First-principles data

formula, space group, system, theory, remark, result
IrNi5Zn4, P4/mmm, "(101) surface, 7.8 Å film", DFT (r2SCAN), -, mean distance to the nearest neighbour 2.410 Å; distance between the film's outermost nuclei 7.343 Å; shortest distance between two atoms 2.259 Å
S2Sb2Te, No. 160, "ultrathin sheet, 1 layer", PBEsol+D3(BJ)-ATM, doubtful, electron affinity 3.97 eV
Al4Cu2Ti3, No. 12, "(001) surface, 13.5 Å film", DFT (r2SCAN), -, mean distance to the nearest neighbour 2.519 Å; distance between the film's outermost nuclei 11.92 Å; shortest distance between two atoms 2.384 Å
Ag2Ir2Ni3Pt9, No. 139, -, DFT (PBEsol), -, volume 14.3 Å³ per atom
AlB2-type yttrium diboride, No. 191, "yttrium-site calcium, 1 in 8", DFT (PBEsol), -, density of states within about 0.4 eV of the Fermi level 0.348 states/eV per atom
CGe15, No. 1, "neutral germanium vacancy defect (site 11 of 15), 32-atom cell, C-rich", hybrid DFT (HSE06), doubtful: it includes the strain energy of another functional's geometry, formation energy 2.64 eV
Sc3Cu2Al, P4/mmm, "(101) surface, 12.3 Å film", DFT (PBEsol), -, work function 3.63 eV
Al4CoGe2Sc2, No. 139, "(100) surface, 6.0 Å film", DFT (PBEsol), -, work function 4.35 eV
AlIn2O6Sc, No. 12, "scandium-site manganese, 1 in 4", DFT (PBEsol), doubtful, calculated widest gap near the Fermi level 1.236 eV
Ca2Mg4Zn, -, "(0001) film, about 15 Å thick (on the ordered crystal's own axes), with Ag for the outermost Mg", DFT (r2SCAN), doubtful, density of states within about 0.2 eV of the Fermi level 0.591 states/eV per atom
Ge7Ir5, No. 107, "neutral iridium-on-germanium antisite (5-fold site), 36-atom cell", SG4, -, density of states within about 0.4 eV of the Fermi level 0.454 states/eV per atom
AlInTe3, No. 9, "(010) surface, 12.9 Å film", N12-SX, -, calculated band gap 1.42 eV